Calculated properties

Within DFT-PBE, Pb2SiGeC4 in P3m1 (1 + 1 superlattice) is found to have an effective mass of electrons of 0.07 m_0.

Within DFT (LDA), Zn4TeSSe2 in P3m1 (superlattice with 3/3 periodicity) is found to have an effective mass of electrons of 0.11 m_0.

HfGeSi4C6 in P3m1 (superlattice with 2/2 periodicity) was studied in DFT-PBE, where its effective mass of electrons equals 0.93 m_0.

Within DFT-PBE, BaSrTi2O6 in P4/mmm (1 + 1 superlattice) is found to have an effective mass of electrons of 0.58 m_0.

K2ClBr in R-3m was studied in DFT (LDA), where its effective mass of electrons equals 0.38 m_0.

Within GLLB-SC, LiNbO3-type lithium metatantalate (remark: doubtful) is found to have an effective mass of electrons of 1.24 m_0.

Within GLLB-SC, SnZrS3Te in P2 (superlattice with 2/2 periodicity) is found to have an effective mass of electrons of 0.66 m_0.

Sn2Ge2SSe3 in Pm (superlattice with 4/4 periodicity) was studied in rev-vdW-DF2, where its effective mass of electrons equals 0.23 m_0.

NbTaNa2O6 in Pmm2 (superlattice with 2/2 periodicity) was studied in DFT-r2SCAN, where its effective mass of electrons equals 0.51 m_0.

Within DFT-PBE, AgNaCl2 in P4/mmm (superlattice with 1/1 periodicity) is found to have an effective mass of electrons of 0.31 m_0.

Within DFT-PBE, rock-salt SrS in Fm-3m is found to have an effective mass of electrons of 0.42 m_0.

Within rSCAN, Mo2W2S4Se3Te in Pm (1 + 1 superlattice) (remark: doubtful) is found to have an effective mass of electrons of 0.50 m_0.

CsKSn2P2 in P3m1 (2 + 2 superlattice) was studied in LAK, where its effective mass of electrons equals 0.17 m_0.

SnZrGeSiO8 in Pm (superlattice with 1/1 periodicity) was studied in revPBE, where its effective mass of electrons equals 0.37 m_0.

Within mBJ, ZnCd3TeSSe2 in Pm (superlattice with 3/3 periodicity) (remark: doubtful: the cells may differ in a second way, such as a distortion that only some of them made, so their differences needn't come from the stated change) is found to have an effective mass of electrons of 0.19 m_0.

MoWSe2S2 in P-6m2 (superlattice with 2/2 periodicity) was studied in rev-vdW-DF2, where its effective mass of electrons equals 0.64 m_0.

Cs2V2I3Br3 in P-6m2 (1 + 1 superlattice) was studied in RPBE, where its effective mass of electrons equals 2.08 m_0.

Ge4SSeTe2 in Pm was studied in DFT (LDA) (remark: doubtful), where its effective mass of electrons equals 0.34 m_0.

Within RPBE, SnZrS4 in P3m1 is found to have an effective mass of electrons of 0.58 m_0.

Within DFT-PBEsol, AlGa3As4 in Amm2 is found to have an effective mass of electrons of 0.04 m_0.

Within DFT-PBEsol, AlGaAsP in Pm (superlattice with 1/1 periodicity) is found to have an effective mass of electrons of 0.11 m_0.

Sn2GeSiO8 in Pm was studied in DFT-PBEsol, where its effective mass of electrons equals 0.24 m_0.

Sr2Ca2As2O in I4/mmm (1 + 1 superlattice) was studied in mBJ, where its effective mass of electrons equals 0.39 m_0.

KNbO3 in P4mm was studied in DFT-PBEsol (remark: doubtful), where its effective mass of electrons equals 0.39 m_0.

Zn4S2TeSe in I-42m was studied in DFT-PBEsol, where its effective mass of electrons equals 0.13 m_0.

tetragonal barium dioxide in I4/mmm was studied in DFT-PBE, where its effective mass of electrons equals 0.59 m_0.

Within DFT-PBE, NbTaLiKO6 in R3 (superlattice with 1/1 periodicity) (remark: doubtful: the result may have an error that comes from the set-up or the analysis) is found to have an effective mass of electrons of 0.85 m_0.

Li6O2BrCl in P4/mmm (superlattice with 1/1 periodicity) was studied in DFT-PBEsol (remark: doubtful), where its effective mass of electrons equals 0.42 m_0.

K4BrClI2 in Cm (superlattice with 1/1 periodicity) was studied in RPBE+D3(BJ), where its effective mass of electrons equals 0.37 m_0.

Cd2MgZnSeTe3 in Pm (1 + 1 superlattice) was studied in DFT-PBE, where its effective mass of electrons equals 0.09 m_0.

Within mBJ, AlBNP in P3m1 is found to have an effective mass of electrons of 0.31 m_0.

Within LDA+U, 2H-copper(I) gallium oxide in P63/mmc is found to have an effective mass of electrons of 0.42 m_0.